Simulation summary

r²SCAN predicts that the N_{O} defect in tetragonal TiPbO3 (on the 2c site with 2 Ti neighbours at a mean 1.97 Å) has a Bader charge of the N atom (defect charge +5) of 0.39 e.

r2SCAN+rVV10 predicts that the N_{i} defect in Al2SbAs (space group No. 115) (an ordered alloy) has a Bader charge of the N atom (defect charge +1) of -2.08 e, a Bader charge of the N atom (defect charge 0) of -2.07 e, a Bader charge of the N atom (defect charge -2) of -2.47 e and a Bader charge of the N atom (defect charge -3) of -2.46 e.